Calculated properties

| Compound | Symmetry | Case | Method | Result |
|---|---|---|---|---|
| In2AlP3(010) surface | Cc, No. 9 | film thickness 3.5 Å | HSE06@PBE | calculated E_gap 2.92 eV |
| ordered Hf0.5Ti0.5O2 | P2/c, No. 13 | - | DFT-PBEsol | shortest nearest-neighbor distance 1.915 angstrom |
| ordered Sn0.5Si0.5O2 | Pnc2, No. 30 | - | MACE-MPA-0 (machine-learned potential) | enthalpy of formation -2.17 eV atom⁻¹ |
| ScGaO3 | R3c, No. 161 | - | DFT-r2SCAN | bulk modulus K 194 GPa |
| Li4CdP2(11-20) surface | R-3m, No. 166 | film thickness 10.9 Å | PBE+D3(BJ) | calculated E_gap 0.86 eV |
| NbAsP(100) surface | C2/m, No. 12 | film thickness 16.1 Å | PW91 | E_vac − E_F 4.70 eV |
| BeCdSi2P4 | I-4, No. 82 | neutral antisite Si on the Be sublattice (SiBe), pure-element reservoirs, 32-atom supercell | DFT-PBE | energy of formation 2.08 eV |
| BiTeCl (bismuth tellurochloride) | P6_3mc, No. 186 | two-dimensional crystal, 2 layers thick | r²SCAN+D3(BJ) | harmonic average of the effective mass of holes over crystal directions 1.528 m_e |